{"formula": "isolated slab with 8 metal-atom layers built from bulk ferroelectric Pca21 HfO2 in the (011) orientation", "case": "P ∥ c, F⁻(ads) on the P+ face and substitutional F_O on the P− face, 2 of each per 37 Å² cell", "xc": "PBEsol on r2SCAN+rVV10 geometries", "remark": "not checked against measurements; includes the effect of the field from its faces' net charge; it may have no barrier to the lower form; only metastable", "excess energy per surface area (mean of both faces, relative to the crystal and free HF and H2O at 0 K) [J/m²]": 0.750, "energy relative to the bulk monoclinic (P21/c) phase and free HF and H2O at 0 K [meV per cation]": 277.4}
{"formula": "a free-standing (001) film of 2 cation layers cut from polar orthorhombic (Pca21) ZrO2", "case": "polar axis c, 1×2 cell, with 1 × (O²⁻ added on the positive face and O²⁻ taken off on the negative face) per 53 Å² cell, faces named by its polarization as cut", "xc": "r2SCAN+rVV10", "remark": "not checked against measurements; the film left that phase as it relaxed, and what it became depends on the search", "excess energy per surface area (mean of both faces, relative to the crystal) [J/m²]": 1.610, "energy relative to the bulk monoclinic (P21/c) phase [meV per cation]": 1375.7, "vacuum level at the polarization's positive face minus that at its negative face [eV]": 0.28}
{"formula": "a free-standing (101) film of 2 cation layers cut from tetragonal (P42/nmc) Hf0.5Zr0.5O2", "case": "indexed on a 3.6 × 3.6 × 5.2 Å cell, Hf and Zr in alternate planes, in-plane lattice relaxed, with areas as cut, bare", "xc": "r2SCAN on r2SCAN+rVV10 geometries", "remark": "not checked against measurements; the film left that phase as it relaxed, and what it became depends on the search", "excess energy per surface area (mean of both faces, relative to the crystal) [J/m²]": 0.872, "energy relative to the bulk monoclinic (P21/c) phase [meV per cation]": 727.3, "magnitude of the difference between its faces' vacuum levels [eV]": 0.00}